First-principles data

Formula  System  Theory  Remark  Result
NH3 on C2H5-precovered Ru(0001) (3.9 C2H5/nm²)  cell cross-section 1.02 nm^2  rev-vdW-DF2  this method missed its lab check on clean surfaces  ΔE_ads (negative for stable adsorption) -0.72 eV; adsorption energy difference from the bare surface (positive if weaker) 0.47 eV
gaseous SnEtCl2  name: dichloro(ethyl)tin  G0W0@ωB97X-D3(BJ)//ωB97X-D3(BJ)  not checked against measurements  binding energy of occupied level 7 counted down from the HOMO, degenerate levels counted once 12.8 eV; binding energy of occupied level 8 counted down from the HOMO, degenerate levels counted once 13.4 eV; binding energy of occupied level 9 counted down from the HOMO, degenerate levels counted once 13.9 eV; binding energy of occupied level 10 counted down from the HOMO, degenerate levels counted once 14.6 eV; binding energy of occupied level 11 counted down from the HOMO, degenerate levels counted once 15.0 eV; binding energy of occupied level 12 counted down from the HOMO, degenerate levels counted once 16.0 eV